Computed values

Crystal & Case & Theory & Remark & Result \\
\hline
amorphous In-Ga-Zn oxide (In:Ga:Zn = 5:1:6) & In atom (neighbours O at 2.13, 2.14, 2.23, 2.23, 2.25 and 2.43 Å; nearest metal Zn at 3.29 Å; 3.11 Å from the defect) at interstitial H (charge 0; as H on metal; nearest metals Ga at 1.8 Å, Zn at 2.6 Å, Zn at 2.7 Å, Ga at 2.7 Å and In at 3.1 Å) & r2SCAN & a learned potential made the glass; this form is never the stable one in HSE06 & integrated s spin density within the atom's PAW sphere -0.002 electrons; l = 1 projected spin population in the atom's PAW augmentation sphere -0.002 electrons; d-projected spin population within the atomic PAW sphere 0.000 electrons \\
the gas-phase dissociative electron attachment e⁻ + AlCl(SMe) → Al(SMe) + Cl⁻ & - & B2GP-PLYP-D3(BJ)//ωB97X-D3(BJ) & not checked against measurements & thermochemical onset at 0 K -0.17 eV \\
AlCl3 adsorbed on hydroxylated bixbyite In2O3(111), with 3.4 bridging OH per nm² & coverage 0.56 per nm², reacted: split into AlCl2 (on O) and Cl (on In), 1 Al-Cl bond opened & rev-vdW-DF2//r2SCAN+rVV10 & not checked against measurements; counts from the monomer, though the vapour can be largely dimers; other products may be lower & energy of reactive adsorption from the gas phase, negative for exothermic adsorption -3.26 eV \\
isolated neutral Ta–Ir atom pair & head-on impact, CM-frame energies, lowest electronic state obtained & scalar-relativistic r2SCAN & not checked against measurements; lacks spin-orbit coupling, which matters here & distance of closest approach at 1 eV 1.688 Å; distance of closest approach at 3 eV 1.651 Å; distance of closest approach at 10 eV 1.557 Å; distance of closest approach at 30 eV 1.410 Å; distance of closest approach at 100 eV 1.197 Å \\